Calculated properties

Formula  Symmetry  Theory  Result
Ca2Pd6B  Fm-3m  r²SCAN  average Bader volume of Ca 11.7 Å³; average Bader volume of Pd 18.9 Å³; average Bader volume of B 6.5 Å³
CaNiBi2  P4/nmm  r2SCAN+rVV10  calculated band-gap energy 0.0 eV
ordered Hf0.5Ti0.5Si  Pmn2_1  r²SCAN  abs(C_Q) for Ti 6.74 MHz; highest nuclear quadrupole resonance frequency of titanium 1.44 MHz
C15H15ClN2O3  P-1  HSE06  calculated min. direct gap 3.97 eV; calculated E_g^SOC 3.84 eV
C7H6BFO3  P-1  r2SCAN+rVV10  C 2p orbital occupancy per atom 2.7; C 2p-band center vs. VBM (occupied states) -4.39 eV; H 1s orbital occupancy per atom 0.6; H 1s-band center vs. VBM (occupied states) -5.64 eV; B 2p orbital occupancy per atom 1.3; B 2p-band center vs. VBM (occupied states) -4.34 eV
AgCuPdO4  Imma  r²SCAN  saturation magnetic polarisation J_s 0.007 T; Fermi-level spin polarization 60 %
La3PtIn  C2/m  r²SCAN  La 5d orbital occupancy per atom 2.1; occupied La 5d band centre relative to E_F -1.80 eV; La 4f orbital occupancy per atom 0.2; occupied La 4f band centre relative to E_F -1.78 eV; Pt 5d orbital occupancy per atom 8.8; occupied Pt 5d band centre relative to E_F -3.85 eV
Li3Sc3GeS8  R-3m  r²SCAN  Ge–S nearest-neighbor distance 2.44 Å; Sc–S nearest-neighbor distance 2.56 Å; Li–S nearest-neighbor distance 2.63 Å
Sb3TeCl7  Cm  r2SCAN+rVV10  cell volume per atom 32 Å³ per atom
TiNbVSn  F-43m  r²SCAN  interband part of Im ε(ω) at a photon energy of 0.5 eV 42; interband part of Im ε(ω) at a photon energy of 0.75 eV 28; interband part of Im ε(ω) at a photon energy of 1 eV 38; interband part of Im ε(ω) at a photon energy of 1.25 eV 30; interband part of Im ε(ω) at a photon energy of 1.5 eV 22; interband part of Im ε(ω) at a photon energy of 2 eV 20
RuGe  Pnma  r²SCAN  real part of the dielectric function at 633 nm 8.5; imaginary permittivity ε″ at 633 nm 19
La2Ni4CuGa3  P-4m2  r²SCAN  400–700 nm absorption cross section per volume of a sphere in water in the small-particle limit 20 μm²/μm³; 700–1350 nm absorption cross section per volume of a sphere in water in the small-particle limit 5.5 μm²/μm³
La2Pd3Ge2  C2/m  r²SCAN  bulk modulus 97 GPa
CeMgNi4  F-43m  r²SCAN  average Bader volume of Ce 18.7 Å³; average Bader volume of Mg 5.9 Å³; average Bader volume of Ni 14.9 Å³
TaFeNi14  P4/mmm  r²SCAN  N(E_F) 1.14 per eV per atom
Ag2CuPdF6  P21/c  r²SCAN  net spin moment 0.0 μ_B/atom